According to DFT (PBEsol), ordered Cd0.2Hg0.6Zn0.2S (space group #160) has a G_Hill of 17.84 GPa, a Young's modulus (Voigt–Reuss–Hill average) of 48.87 GPa, an elastic stiffness coefficient c11 of 88.04 GPa, an elastic stiffness coefficient c12 of 47.52 GPa, an elastic stiffness coefficient c13 of 46.94 GPa and an elastic stiffness coefficient c33 of 106.7 GPa.
At the PET-OMAD-S (machine-learned potential) level, Pb3MgSnTe5 (space group R3m) shows a G_Hill of 20.18 GPa, a Young's modulus (Voigt–Reuss–Hill average) of 51.96 GPa, an elastic stiffness coefficient c11 of 65.13 GPa, an elastic stiffness coefficient c12 of 22.91 GPa, an elastic stiffness coefficient c13 of 33.71 GPa and an elastic stiffness coefficient c33 of 55.85 GPa.
At the MACE-MPA-0 (machine-learned potential) level, RbKAgNbO4 (space group I-4) shows a G_Hill of 10.76 GPa, a Young's modulus (Voigt–Reuss–Hill average) of 29.45 GPa, an elastic stiffness coefficient c11 of 51.29 GPa, an elastic stiffness coefficient c12 of 27.18 GPa, an elastic stiffness coefficient c13 of 33.22 GPa and an elastic stiffness coefficient c33 of 46.18 GPa.
At the SevenNet-l3i5 (machine-learned potential) level, ZnSnSeO6 (space group P312) shows a G_Hill of 36.69 GPa, a Young's modulus (Voigt–Reuss–Hill average) of 100.0 GPa, an elastic stiffness coefficient c11 of 247.2 GPa, an elastic stiffness coefficient c12 of 138.3 GPa, an elastic stiffness coefficient c13 of 59.63 GPa and an elastic stiffness coefficient c33 of 153.2 GPa.
According to PET-OMAD-S (machine-learned potential), RbCu3SSe (space group #156) has a G_Hill of 10.10 GPa, a Young's modulus (Voigt–Reuss–Hill average) of 25.34 GPa, an elastic stiffness coefficient c11 of 42.32 GPa, an elastic stiffness coefficient c12 of 14.07 GPa, an elastic stiffness coefficient c13 of 11.98 GPa and an elastic stiffness coefficient c33 of 15.56 GPa.
At the PET-OMAD-S (machine-learned potential) level, Ga4B3Sb7 (space group #160) shows a G_Hill of 34.03 GPa, a Young's modulus (Voigt–Reuss–Hill average) of 86.71 GPa, an elastic stiffness coefficient c11 of 109.0 GPa, an elastic stiffness coefficient c12 of 36.23 GPa, an elastic stiffness coefficient c13 of 37.44 GPa and an elastic stiffness coefficient c33 of 138.7 GPa.
At the PET-MAD-S 1.6 (machine-learned potential) level, Cs2RbRhCl6 (space group #225) shows a G_Hill of 9.11 GPa, a Young's modulus (Voigt–Reuss–Hill average) of 23.74 GPa, an elastic stiffness coefficient c11 of 51.27 GPa, an elastic stiffness coefficient c12 of 4.48 GPa, an elastic stiffness coefficient c44 of 4.25 GPa and a Poisson's ratio from the Hill-averaged bulk and shear moduli of 0.303.
According to PET-OMAD-S (machine-learned potential), TiMo5Al2C4 (space group #156) has a G_Hill of 107.3 GPa, a Young's modulus (Voigt–Reuss–Hill average) of 272.9 GPa, an elastic stiffness coefficient c11 of 314.1 GPa, an elastic stiffness coefficient c12 of 124.1 GPa, an elastic stiffness coefficient c13 of 148.8 GPa and an elastic stiffness coefficient c33 of 325.8 GPa.
At the hybrid DFT (HSE06) level, Sc3Ir2Zn (space group P4/mmm) shows a G_Hill of 83.82 GPa, a Young's modulus (Voigt–Reuss–Hill average) of 207.1 GPa, an elastic stiffness coefficient c11 of 257.4 GPa, an elastic stiffness coefficient c12 of 63.96 GPa, an elastic stiffness coefficient c13 of 88.90 GPa and an elastic stiffness coefficient c33 of 183.3 GPa.
According to PET-OMat-S (machine-learned potential), AlHfZn (space group I4mm) has a G_Hill of 42.80 GPa, a Young's modulus (Voigt–Reuss–Hill average) of 111.5 GPa, an elastic stiffness coefficient c11 of 142.5 GPa, an elastic stiffness coefficient c12 of 76.46 GPa, an elastic stiffness coefficient c13 of 74.72 GPa and an elastic stiffness coefficient c33 of 116.9 GPa.
At the DFT (PBEsol) level, AuCoTe2 (space group #194) shows a G_Hill of 20.40 GPa, a Young's modulus (Voigt–Reuss–Hill average) of 56.11 GPa, an elastic stiffness coefficient c11 of 86.30 GPa, an elastic stiffness coefficient c12 of 42.46 GPa, an elastic stiffness coefficient c13 of 63.40 GPa and an elastic stiffness coefficient c33 of 261.7 GPa.
At the PET-OMat-S (machine-learned potential) level, Cr2GaB (space group #194) shows a G_Hill of 105.2 GPa, a Young's modulus (Voigt–Reuss–Hill average) of 257.5 GPa, an elastic stiffness coefficient c11 of 266.2 GPa, an elastic stiffness coefficient c12 of 69.31 GPa, an elastic stiffness coefficient c13 of 116.6 GPa and an elastic stiffness coefficient c33 of 270.8 GPa.
According to PET-MAD-S 1.6 (machine-learned potential), ordered Rb1.5K0.5Te (space group #115) has a G_Hill of 6.00 GPa, a Young's modulus (Voigt–Reuss–Hill average) of 15.53 GPa, an elastic stiffness coefficient c11 of 20.64 GPa, an elastic stiffness coefficient c12 of 9.21 GPa, an elastic stiffness coefficient c13 of 7.79 GPa and an elastic stiffness coefficient c33 of 22.00 GPa.
At the DFT (PBEsol) level, Ca2PtH4 (space group #139) shows a G_Hill of 38.31 GPa, a Young's modulus (Voigt–Reuss–Hill average) of 94.49 GPa, an elastic stiffness coefficient c11 of 108.1 GPa, an elastic stiffness coefficient c12 of 31.54 GPa and an elastic stiffness coefficient c13 of 32.88 GPa.
At the PET-OMAD-S (machine-learned potential) level, Sc6AlSnC2 (space group #225) shows a G_Hill of 86.11 GPa, a Young's modulus (Voigt–Reuss–Hill average) of 201.0 GPa, a maximum zone-centre phonon frequency ω_max of the modelled cell of 553.3 cm⁻¹, a mixing enthalpy with respect to Pm-3m Sc3AlC and Pm-3m Sc3SnC of -15.05 meV atom⁻¹, a Poisson's ratio from the Hill-averaged bulk and shear moduli of 0.167 and a longitudinal sound speed in the polycrystalline material of 7.270 km s⁻¹.
At the SevenNet-0 (machine-learned potential) level, Pt4Cu3 (space group R3) shows a G_Hill of 38.69 GPa, a Young's modulus (Voigt–Reuss–Hill average) of 108.5 GPa, an elastic stiffness coefficient c11 of 252.1 GPa, an elastic stiffness coefficient c12 of 156.3 GPa, an elastic stiffness coefficient c13 of 143.2 GPa and an elastic stiffness coefficient c33 of 264.7 GPa.
According to DFT (r2SCAN), zinc blende SnC (space group #216) has a G_Hill of 92.86 GPa, a Young's modulus (Voigt–Reuss–Hill average) of 227.2 GPa, a maximum zone-centre phonon frequency ω_max of the modelled cell of 639.2 cm⁻¹, a ΔE_mix vs. Fd-3m C and Fd-3m Sn of 696.7 meV atom⁻¹, a Poisson's ratio from the Hill-averaged bulk and shear moduli of 0.223 and a longitudinal sound speed in the polycrystalline material of 6.219 km s⁻¹.
According to PET-OMat-S (machine-learned potential), W2Ti4C5Si (space group #156) (remark: doubtful: the cell is unstable against strain in DFT) has a G_Hill of 66.12 GPa, a Young's modulus (Voigt–Reuss–Hill average) of 180.5 GPa, an elastic stiffness coefficient c11 of 389.1 GPa, an elastic stiffness coefficient c12 of 121.5 GPa, an elastic stiffness coefficient c13 of 122.1 GPa and an elastic stiffness coefficient c33 of 508.9 GPa.
According to PET-MAD-S 1.6 (machine-learned potential), BeZn3S3Te (space group #156) has a G_Hill of 32.22 GPa, a Young's modulus (Voigt–Reuss–Hill average) of 83.55 GPa, an elastic stiffness coefficient c11 of 108.1 GPa, an elastic stiffness coefficient c12 of 48.35 GPa, an elastic stiffness coefficient c13 of 39.28 GPa and an elastic stiffness coefficient c33 of 150.0 GPa.
At the DFT-LDA level, Na3ClF2 (space group P-3m1) shows a G_Hill of 27.67 GPa, a Young's modulus (Voigt–Reuss–Hill average) of 69.14 GPa, an elastic stiffness coefficient c11 of 81.98 GPa, an elastic stiffness coefficient c12 of 28.55 GPa and an elastic stiffness coefficient c13 of 30.95 GPa.
According to PET-OMat-S (machine-learned potential), LaAuZn2Ge (space group I4mm) has a G_Hill of 33.36 GPa, a Young's modulus (Voigt–Reuss–Hill average) of 87.83 GPa, an elastic stiffness coefficient c11 of 119.3 GPa, an elastic stiffness coefficient c12 of 51.88 GPa, an elastic stiffness coefficient c13 of 66.97 GPa and an elastic stiffness coefficient c33 of 106.8 GPa.
According to DFT (PBEsol), VIrSi (space group #216) has a G_Hill of 82.65 GPa, a Young's modulus (Voigt–Reuss–Hill average) of 220.4 GPa, an elastic stiffness coefficient c11 of 298.3 GPa, an elastic stiffness coefficient c12 of 181.4 GPa and an elastic stiffness coefficient c44 of 104.2 GPa.
According to PET-MAD-S 1.6 (machine-learned potential), Ta2MoGa (space group #123) has a G_Hill of 64.89 GPa, a Young's modulus (Voigt–Reuss–Hill average) of 172.2 GPa, an elastic stiffness coefficient c11 of 226.4 GPa, an elastic stiffness coefficient c12 of 125.5 GPa, an elastic stiffness coefficient c13 of 126.8 GPa and an elastic stiffness coefficient c33 of 291.9 GPa.
At the PET-MAD-S 1.6 (machine-learned potential) level, HgGa4As4Se (space group #160) shows a G_Hill of 34.42 GPa, a Young's modulus (Voigt–Reuss–Hill average) of 86.65 GPa, an elastic stiffness coefficient c11 of 108.4 GPa, an elastic stiffness coefficient c12 of 34.21 GPa, an elastic stiffness coefficient c13 of 30.49 GPa and an elastic stiffness coefficient c33 of 132.5 GPa.
According to PET-OMat-S (machine-learned potential), Ti2V3CN4 (space group #187) has a G_Hill of 186.4 GPa, a Young's modulus (Voigt–Reuss–Hill average) of 463.9 GPa, an elastic stiffness coefficient c11 of 582.0 GPa, an elastic stiffness coefficient c12 of 152.8 GPa, an elastic stiffness coefficient c13 of 123.9 GPa and an elastic stiffness coefficient c33 of 767.8 GPa.
At the MACE-MPA-0 (machine-learned potential) level, ZnRuAs (space group P4/nmm) shows a G_Hill of 44.15 GPa, a Young's modulus (Voigt–Reuss–Hill average) of 116.1 GPa, an elastic stiffness coefficient c11 of 166.6 GPa, an elastic stiffness coefficient c12 of 73.12 GPa, an elastic stiffness coefficient c13 of 69.09 GPa and an elastic stiffness coefficient c33 of 182.3 GPa.
At the PET-OMat-S (machine-learned potential) level, MgTi2Rh3 (space group #123) shows a G_Hill of 38.93 GPa, a Young's modulus (Voigt–Reuss–Hill average) of 106.9 GPa, an elastic stiffness coefficient c11 of 167.9 GPa, an elastic stiffness coefficient c12 of 149.0 GPa, an elastic stiffness coefficient c13 of 112.6 GPa and an elastic stiffness coefficient c33 of 181.3 GPa.
At the SevenNet-0 (machine-learned potential) level, LuNiAs (space group #194) shows a G_Hill of 28.17 GPa, a Young's modulus (Voigt–Reuss–Hill average) of 78.40 GPa, an elastic stiffness coefficient c11 of 180.7 GPa, an elastic stiffness coefficient c12 of 128.9 GPa, an elastic stiffness coefficient c13 of 93.03 GPa and an elastic stiffness coefficient c33 of 129.9 GPa.
According to PET-OMat-S (machine-learned potential), Y2Ir2Cu (space group #71) has a G_Hill of 36.83 GPa, a Young's modulus (Voigt–Reuss–Hill average) of 100.3 GPa, a Poisson's ratio from the Hill-averaged bulk and shear moduli of 0.362, a longitudinal sound speed in the polycrystalline material of 4.026 km s⁻¹, an aggregate shear-wave velocity VS of 1.871 km s⁻¹ and a Debye temperature derived from elastic moduli of 232.1 K.
According to PET-OMAD-S (machine-learned potential), Zr5MoN6 (space group #164) has a G_Hill of 110.2 GPa, a Young's modulus (Voigt–Reuss–Hill average) of 289.1 GPa, an elastic stiffness coefficient c11 of 383.4 GPa, an elastic stiffness coefficient c12 of 183.3 GPa, an elastic stiffness coefficient c13 of 200.0 GPa and an elastic stiffness coefficient c33 of 365.4 GPa.
At the PET-OMAD-S (machine-learned potential) level, ordered Cd0.2Hg0.8S (space group #82) shows a G_Hill of 14.69 GPa, a Young's modulus (Voigt–Reuss–Hill average) of 40.69 GPa, an elastic stiffness coefficient c11 of 74.54 GPa, an elastic stiffness coefficient c12 of 48.43 GPa, an elastic stiffness coefficient c13 of 54.06 GPa and an elastic stiffness coefficient c33 of 68.82 GPa.
At the DFT (r2SCAN) level, Ti6Al2O (space group #225) shows a G_Hill of 64.72 GPa, a Young's modulus (Voigt–Reuss–Hill average) of 168.6 GPa, an elastic stiffness coefficient c11 of 181.4 GPa, an elastic stiffness coefficient c12 of 122.8 GPa, an elastic stiffness coefficient c44 of 109.2 GPa and a Poisson's ratio from the Hill-averaged bulk and shear moduli of 0.303.